{"formula": "ZrRh2Cu", "sg": "#123", "case": "Pt-on-Cu substitution, sublattice concentration 1/8", "xc": "r2SCAN", "substitution energy [eV]": -0.78}
{"formula": "PtNiSi", "sg": "#129", "xc": "LDA", "density of states N(E) averaged over approximately EF ± 0.2 eV [states/eV per atom]": 0.115}
{"formula": "U2N2Te", "sg": "I4/mmm", "case": "(101) surface, 7.3 Å film", "xc": "PBEsol", "density of states N(E) averaged over approximately EF ± 0.2 eV [states/eV per atom]": 1.765, "spin polarisation in the vicinity of the Fermi level [%]": 99.47, "maximum atom-resolved spin moment [μB]": 1.541}
{"formula": "MnAl12", "sg": "Im-3", "case": "Ti substituting for Al, 1 in 24", "xc": "r2SCAN", "density of states N(E) averaged over approximately EF ± 0.4 eV [states/eV per atom]": 0.374}